Simulation summary

compound; case; method; remark; result
a-Al2O3 with a surface OH coverage of 7.2 per nm²; reaction O-H* + RuO4 → O-RuO3(OH)*, in-plane cell area 1.11 nm²; r2SCAN+rVV10; "not checked against measurements; one patch of a glass that a learned potential made; other bonds change too; the slab has a lower form"; adsorbed-product state energy with respect to the isolated reactants -0.07 eV
OH-terminated amorphous InGaZnO4 (6.9 OH/nm²); "reaction O-Hf(NMe2)3* + H2O → O-Hf(NMe2)2(OH)* + HNMe2 (co-reactant's ligand exchange; following O-H* + Hf(NMe2)4 → O-Hf(NMe2)3* + HNMe2; the grafted Hf is bonded to one O and one OH of the surface), in-plane supercell area 1.16 nm²"; RPBE//r2SCAN+rVV10; "not checked against measurements; one patch of a glass that a learned potential made; other bonds change too"; "energy of reaction between isolated reactants and isolated products -1.10 eV; ΔE_rxn from the separated reactants to the adsorbed products, prior to desorption -0.81 eV; energy of desorption of the gaseous product -0.29 eV"
a-HfO2 with a surface OH coverage of 6.7 per nm²; "reaction O-H* + Hf(NMe2)4 → O-Hf(NMe2)3* + HNMe2 (Hf(NMe2)4 = tetrakis(dimethylamido)hafnium) at a full inhibitor layer of hexamethyldisilazane (bound by SiMe3(NHSiMe3) + H* → SiC3H9* + SiC3H11N; 2.5 per nm²), in-plane cell area 1.19 nm²"; rev-vdW-DF2//r2SCAN+rVV10; "not checked against measurements; a surface atom is drawn up, over an unknown barrier; one patch of a glass that a learned potential made"; "adsorbed-product state energy with respect to the isolated reactants -0.38 eV; ΔE, separated reactants → separated products -0.01 eV"
bare molybdenum(110); "reaction OctSH → C8H17S* + H* (by S-H scission; OctSH = 1-octanethiol), in-plane cell area 1.54 nm²"; r2SCAN+rVV10; not checked against measurements; adsorbed-product state energy with respect to the isolated reactants -4.33 eV
reaction Ti(CH3CH(CH2)CH3)Br3* + H* → TiBr3* + CH3CH(CH3)CH3* on Al-terminated γ-TiAl(110); -; optB88-vdW//rev-vdW-DF2; this method puts whole depositions too far uphill; ΔE_rxn (species adsorbed separately) -0.02 eV
reaction Ru(EtCp)* → Ru(cyclo[C(CH2CH3)CCHCHCH])* + H* on Ru(10-15); -; r2SCAN+rVV10//rev-vdW-DF2; this method puts whole depositions too far uphill; ΔE_rxn (species adsorbed separately) 0.10 eV
reaction Cu(cyclo[CCHCHCHCH])(P(CH3)3)* → Cu(P(CH3)3)* + cyclo[CCHCHCHCH]* on Cu(111); -; r2SCAN+rVV10//rev-vdW-DF2; this method puts whole depositions too far uphill; ΔE_rxn (species adsorbed separately) 0.89 eV
elementary step SiBr2N(CH3)2* + * → SiBrN(CH3)2* + Br* on tetragonal MoSi2(112) with Si termination; -; rev-vdW-DF2; not checked against measurements; ΔE_rxn (species adsorbed separately) -0.18 eV
the reaction CH2C(O)CHC(C)O* → CHC(O)CHC(C)O* + H* on Rh(211); -; optB88-vdW//rev-vdW-DF2; not checked against measurements; ΔE_rxn (species adsorbed separately) 0.29 eV
splitting of surface-bound Al(N(CH3)2)F into adsorbed Al(N(CH3)2) and one fluorine adatom on an Al3Ta(110) slab terminated by aluminum; -; optB88-vdW//rev-vdW-DF2; this method puts whole depositions too far uphill; ΔE_rxn (species adsorbed separately) 0.80 eV
the reaction cyclo[CH(SiI3)CHCHCHCH]* → (Cp)* + SiI3* on Co/Si-terminated CoSi(100); -; r2SCAN+rVV10//rev-vdW-DF2; "not checked against measurements; the slab's lower magnetic state isn't used"; ΔE_rxn (species adsorbed separately) -1.37 eV
Cl loss from SiH2Cl* to give SiH2* and Cl* on the Si-terminated (210) facet of HfSi (axis convention b < c < a); -; optB88-vdW//rev-vdW-DF2; not checked against measurements; ΔE_rxn (species adsorbed separately) -0.44 eV